Simulation summary

| Crystal | Symmetry | Theory | Result |
|---|---|---|---|
| ordered Hg0.6Zn0.4Te | Imm2 | PBEsol | shear modulus (VRH average) 17.38 GPa; E_Hill 46.19 GPa; Poisson's ratio from the Hill-averaged bulk and shear moduli 0.328; longitudinal sound speed in the polycrystalline material 3.076 km/s; transverse sound velocity vt of the polycrystalline aggregate 1.555 km/s; Debye temperature (elastic) 164.1 K |
| Fe2CoNi5 | Cmmm | MEAM (force field) | shear modulus (VRH average) 92.24 GPa; E_Hill 238.5 GPa; largest normal-mode wavenumber at the simulation cell's Brillouin-zone center 305.9 cm-1; E_mix (ref. Co3Ni5 and Fe3Ni5, both Cmmm) -35.77 meV per atom; Poisson's ratio from the Hill-averaged bulk and shear moduli 0.293; longitudinal sound speed in the polycrystalline material 6.061 km/s |
| ZrTi2MoZn2 | Cmmm | SevenNet-0 (machine-learned potential) | shear modulus (VRH average) 13.46 GPa; E_Hill 39.01 GPa; largest normal-mode wavenumber at the simulation cell's Brillouin-zone center 211.4 cm-1; E_mix (ref. Ti3MoZn2 and Zr3MoZn2, both Cmmm) 48.40 meV per atom; Poisson's ratio from the Hill-averaged bulk and shear moduli 0.449; longitudinal sound speed in the polycrystalline material 4.617 km/s |
| AlIn3Ge4O14 | R-3m | MACE-MPA-0 (machine-learned potential) | shear modulus (VRH average) 59.38 GPa; E_Hill 161.1 GPa; largest normal-mode wavenumber at the simulation cell's Brillouin-zone center 781.7 cm-1; Poisson's ratio from the Hill-averaged bulk and shear moduli 0.356; longitudinal sound speed in the polycrystalline material 6.482 km/s; transverse sound velocity vt of the polycrystalline aggregate 3.061 km/s |